DFT results

When a sulfur adatom on molybdenum (110) is calculated with PBEsol (remark: not checked against measurements), the adsorption energy from the free atom (negative if bound) is -6.652 eV.

When an isolated Ru adatom on Ru(0001) with in-surface Bi at a concentration of 1/4 ML is calculated with r²SCAN+rVV10 (remark: this method missed its lab check on metal adatoms; the program warned about an electronic state; the slab's magnetism may be an artefact; the clean slab's structure differs between functionals; the added element's arrangement is assumed), the adsorption energy from the free atom (negative if bound) is -4.736 eV.